When In6PAs4Sb [P3m1] is calculated with PBEsol, the minimum optical phonon frequency ω<sub>min</sub> at the Γ point (imaginary modes negative) is 24.84 cm-1, the orientation-averaged phonon thermal conductivity at 300 K is 9.928 W/(m K), the 300 K lattice thermal conductivity (LTC) transverse to the c axis is 11.14 W/(m K) and the average lattice thermal conductivity of the isotopically pure crystal at 300 K is 9.949 W/(m K).

When intermetallic BaAgAuGa<sub>2</sub> [Imm2] is calculated with r2SCAN, the computed energy gap is 0.00 eV.

We ran GFN1-xTB (tight binding) on Cu<sub>3</sub>AgCl<sub>4</sub> (copper silver chloride) [I-42m] (ε<sub>biax</sub> = -1.6% in the (001) plane) and found that its volume per atom is 22.1 A^3/atom.

When WAl3 [P4/mmm] is calculated with r2SCAN, the volume per atom is 15.5 A^3/atom.

When Ca<sub>4</sub>Si<sub>2</sub>Se<sub>7</sub>S [Pm] (+1.6% biaxial strain in (100), no Poisson relaxation) is calculated with r2SCAN+D4, the computed lowest direct bandgap is 2.863 eV.

We ran PBEsol on BaBe<sub>2</sub>As<sub>2</sub> (barium beryllium arsenide) [I4/mmm] and found that its volume per atom is 19.2 A^3/atom.

We ran optPBE-vdW on CdAlAsO [Pca2<sub>1</sub>] and found that its electron effective mass m* is 0.10 m₀.

When BaAu2 [P6/mmm] is calculated with r2SCAN, the enthalpy of formation is -0.82 eV atom⁻¹.

When Nb3ReS8 [R3m] is calculated with GFN1-xTB (tight binding) (remark: doubtful: it relaxed to a cell whose proportions differ from the given one's by over 8%), the volume per atom is 15.5 A^3/atom.

We ran HSE06 on MgK<sub>2</sub>ZnH<sub>5</sub>F [I4mm] (remark: doubtful: the cell and its end members may not have kept one structure) and found that its E<sub>mix</sub> (ref. MgK<sub>2</sub>ZnF<sub>6</sub> and MgK<sub>2</sub>ZnH<sub>6</sub>, both Fm-3m) is -8.012 meV per atom.

We ran HSE06 on Mg2SeTe [R-3m] and found that its computed energy gap is 1.15 eV.

We ran PET-OMAD-S (machine-learned potential) on MgZnO2 [P-4m2] (at 4.5 GPa) and found that its volume per atom is 11.5 A^3/atom.

When intermetallic MgNi [P4/mmm] is calculated with PET-OMat-S (machine-learned potential) (remark: doubtful: it relaxed to a cell whose proportions differ from the given one's by over 8%; without LO-TO splitting), the ω<sub>max</sub>(Γ) is 279 cm-1.

We ran PBEsol on Ta<sub>3</sub>Te (tantalum telluride) [Pm-3n] (remark: without LO-TO splitting) and found that its ω<sub>max</sub>(Γ) is 229 cm-1.

We ran SevenNet-l3i5+D3(BJ) (machine-learned potential) on LiAuF<sub>2</sub> (lithium gold fluoride) [R-3m] and found that its highest Γ-point phonon frequency of the simulation cell is 420.9 cm-1.

We ran r2SCAN on Sc<sub>3</sub>GaN (scandium gallium nitride) [Pm-3m] and found that its Poisson's ratio (Voigt–Reuss–Hill average) is 0.186, its polycrystalline longitudinal elastic wave velocity v<sub>l</sub> is 7.508 km s⁻¹, its speed of sound (shear waves, polycrystal) is 4.661 km s⁻¹ and its θ<sub>D</sub> from the mean sound velocity is 597.5 K.

We ran OFR2 on NiAs-type scandium monotelluride (ε<sub>biax</sub> = +1% in the (11-20) plane) and found that its density of states within about 0.2 eV of the Fermi energy is 0.797 states/eV per atom, its mean magnitude of the group velocity on the Fermi surface is 3.036 10⁵ m/s, its energy difference ΔE with respect to the unstrained lattice is 1.887 meV per atom and its average in-plane stress (tensile positive) is 1.224 GPa.

When MgCd<sub>4</sub>Te<sub>5</sub> (magnesium cadmium telluride) [I-4] is calculated with HSE06, the computed lowest direct bandgap is 1.855 eV and the m<sub>h</sub>* (harmonic average over directions) is 0.268 m₀.

We ran PET-MAD-S 1.6 (machine-learned potential) on TlSbBr<sub>6</sub> [C2/m] (remark: doubtful: it relaxed to a cell whose proportions differ from the given one's by over 8%) and found that its Hill shear modulus is 3.64 GPa, its aggregate Young's modulus Y (VRH) is 9.62 GPa, its Poisson's ratio (Voigt–Reuss–Hill average) is 0.320, its polycrystalline longitudinal elastic wave velocity v<sub>l</sub> is 1.745 km s⁻¹, its speed of sound (shear waves, polycrystal) is 0.898 km s⁻¹ and its θ<sub>D</sub> from the mean sound velocity is 89.85 K.

We ran r2SCAN on Cs<sub>3</sub>RbS<sub>2</sub> (cesium rubidium sulfide) [P-4m2] (under 0.5 GPa) and found that its ε<sub>s</sub> is 6.4.

When HfTi3Si2C6 [P3m1] is calculated with vdW-DF (remark: doubtful: it includes the strain energy of another functional's geometry), the enthalpy of formation is -0.25 eV atom⁻¹.

When intermetallic NbCu<sub>2</sub>Ag [P4/mmm] is calculated with PET-OMAD-S (machine-learned potential), the enthalpy of formation is 0.10 eV atom⁻¹.

When Ga2AlBSb4 [P3m1] is calculated with BLYP, the volume per atom is 28.8 A^3/atom.

We ran optB88-vdW on intermetallic AuSn<sub>2</sub> [R-3m] (shear strain of +1.5% between the [11-20] and [0001] directions) and found that its minimum optical phonon frequency ω<sub>min</sub> at the Γ point (imaginary modes negative) is 82.08 cm-1.

We ran HISS on LaSc2NS2 [P-3m1] and found that its minimum optical phonon frequency ω<sub>min</sub> at the Γ point (imaginary modes negative) is 110.1 cm-1.

We ran PBEsol on GaAl<sub>3</sub>AsSb<sub>3</sub> [Amm2] (under 1 GPa) and found that its minimum optical phonon frequency ω<sub>min</sub> at the Γ point (imaginary modes negative) is 42.48 cm-1.

When Sr<sub>6</sub>ZrO<sub>8</sub> (strontium zirconium oxide) [Fm-3m] (uniaxially strained by +3% along [111]) is calculated with LDA, the computed energy gap is 3.53 eV.

We ran BEEF-vdW on SbAsOS<sub>2</sub> [Cmc2<sub>1</sub>] (remark: doubtful: it relaxed to a cell whose proportions differ from the given one's by over 8%) and found that its enthalpy of formation is -0.51 eV atom⁻¹.

We ran optB88-vdW on 1T-platinum disulfide [P-3m1] (+3% biaxial strain in (10-10), no Poisson relaxation) and found that its energy difference ΔE with respect to the unstrained lattice is 13.73 meV per atom and its average in-plane stress (tensile positive) is 3.570 GPa.

We ran PBEsol on RbIrS<sub>2</sub> (rubidium iridium sulfide) [P-3m1] (remark: without LO-TO splitting) and found that its ω<sub>max</sub>(Γ) is 343 cm-1.

We ran PBEsol on K<sub>3</sub>LiO<sub>2</sub> (potassium lithium oxide) [Ibam] and found that its enthalpy of formation is -1.18 eV atom⁻¹.

When intermetallic WTi<sub>2</sub>Al [P4<sub>2</sub>/mmc] is calculated with EAM (force field), the volume per atom is 17.7 A^3/atom.